DFT results

## ordered In0.6Ga0.4Te (C2/m, #12)
r²SCAN+SOC results
density of states N(E) averaged over approximately E_F ± 0.4 eV: 0.406 states/eV per atom

## Cu11Al (P-62m, #189), Pd incorporated on the Cu sublattice (site 4 of 4), 1 in 33
PBEsol results
remark: doubtful
density of states N(E) averaged over approximately E_F ± 0.4 eV: 0.304 states/eV per atom

## ordered Ga0.8Al0.2P (R3m, #160)
r2SCAN results
unit cell dimension a: 3.857 Å
unit cell dimension c: 47.22 Å

## V2FeS4 (C2/m, #12)
sX-LDA results
largest atomic spin magnetic moment: 3.735 μ_B

## MgTbNi (Cmcm, #63)
PBEsol results
unit cell dimension a: 3.549 Å
length of lattice vector b: 17.43 Å
unit cell dimension c: 3.945 Å
ρ: 6.585 g/cc
average nearest-neighbor distance ⟨d_NN⟩: 2.670 Å
closest atom–atom distance: 2.519 Å

## Ga5AlN3As3 (P31m, #157), (10-10) facet, 10.7 Å film
HSE06 results
valence band maximum below the vacuum level: 4.79 eV

## NbV4Ru (Amm2)
r2SCAN results
average distance d_avg from V to the 8 nearest atoms: 2.627 Å

## Ti3FeRh2 (P4/mmm, #123), (101) facet, 11.2 Å film
OFR2 results
calculated band gap: 0.00 eV

## WMoSSe3 (P2/m), sheet, 2 layers
HISS results
calculated band gap: 1.96 eV

## FePtTe4 (P2/m)
HSE06 results
calculated band gap: 0.00 eV

## Rb2LiCrBr6 (P-3m1, #164)
r²SCAN+rVV10 results
remark: doubtful
conduction-band effective mass: 1.38 mₑ

## Ba2N2F (C2/c, #15), (010) facet, 8.2 Å film
PBEsol results
surface energy γ: 0.62 J/m2

## Sc2ZrCo3 (P4/mmm, #123), Hf incorporated on the Sc sublattice, 1 in 8
r2SCAN results
unit cell dimension a: 3.171 Å
unit cell dimension c: 9.494 Å
average bond length at the dopant site (14 nearest neighbors): 2.915 Å
relative change in volume per atom: 0.157 %

## ZrRh5P (P4/mmm, #123), neutral Rh monovacancy (12-fold site), 28-atom cell
r2SCAN results
density of states N(E) averaged over approximately E_F ± 0.4 eV: 0.748 states/eV per atom

## Mg4PtPdGe2 (P-6m2, #187), (11-20) facet, 10.9 Å film
LDA results
work function φ: 4.31 eV

## La2PtPd5 (Pbam, #55), neutral La monovacancy, 32-atom cell, from the pure elements
HSE06 results
remark: doubtful: it includes the strain energy of another functional's geometry
energy of formation: 5.60 eV

## BaAu2 (I41/amd, #141), (110) facet, 9.4 Å film
PBEsol results
remark: doubtful
density of states N(E) averaged over approximately E_F ± 0.2 eV: 0.364 states/eV per atom

## HfPd9Zn2 (P4/mmm), In substituting for Zn, 1 in 4
r2SCAN results
substitution energy E_sub: -0.64 eV

## Hf3Ta2NbC6 (P-3m1, #164), neutral Ta antisite on the Hf site (site 2 of 2), 36-atom cell, from the pure elements
AM05 results
remark: doubtful: it includes the strain energy of another functional's geometry
energy of formation: 0.88 eV

## CaCu2P2 (I4/mmm), neutral Ca vacancy, 25-atom cell, from the pure elements
LDA results
remark: doubtful: it includes the strain energy of another functional's geometry
energy of formation: 2.65 eV

## SnPtO4 (C2/m, #12), two-dimensional crystal, 3 layers
rVV10 results
valence band maximum below the vacuum level: 7.53 eV

## TlGeSbBr6 (P312, #149), neutral Br self-interstitial, 27-atom cell
HSE06 results
calculated maximum bandgap in the neighbourhood of the Fermi energy: 2.866 eV
calculated E_LUMO − E_HOMO: 0.000 eV

## LuNi4Cd (F-43m, #216)
r2SCAN results
density of states N(E) averaged over approximately E_F ± 0.4 eV: 0.785 states/eV per atom

## ScAlO3 perovskite (Pnma, #62), Ta incorporated on the Al sublattice, 1 in 8
r2SCAN results
remark: doubtful: differences from other cells or methods may come from unequal k-meshes, smearings or other settings
largest atomic spin magnetic moment: 0.649 μ_B